Computed values

r2SCAN with HSE06 band edges run on Zr3Si2 on AlAs(110) (remark: this method failed its lab check) finished: Schottky barrier to the conduction band = 0.74 eV, Schottky barrier to the valence band = 1.25 eV
r2SCAN+rVV10 run on Au(111)/NaF(110) (rock salt structure) interface (remark: this method failed a lab check: a work of adhesion's change between two substrates) finished: reversible work per unit area to separate the interface into two free surfaces = 0.54 J m-2, metal–substrate work of adhesion Wa (not exceeding 2σ_metal) = 0.54 J m-2, Young's contact angle = 124 degrees
r2SCAN+rVV10 run on Ho(10-11)/RhSi(100) finished: work per unit area to separate the interface into two free surfaces = 3.47 J m-2, minimum atom–atom distance between film and substrate = 2.70 Å, contact potential difference = -1.26 eV
r2SCAN+rVV10 run on YPt2(110)/Sb2Te(0001) finished: work per unit area to separate the interface into two free surfaces = 1.71 J m-2, minimum atom–atom distance between film and substrate = 2.58 Å, contact potential difference = 0.16 eV